{"compound": "Si2Cl6 adsorbed on low-cristobalite SiO2(101) with a surface F density of 4.9 nm⁻²", "system": "non-dissociative adsorption, θ = 0.61 nm⁻²", "method": "r2SCAN+rVV10", "d_min(Si_ads···F_surf), nonbonded [Å]": 3.24, "largest adsorption-induced change in Si-Si bond length [Å]": 0.031, "largest change in Si–Cl bond distance upon adsorption [Å]": 0.012}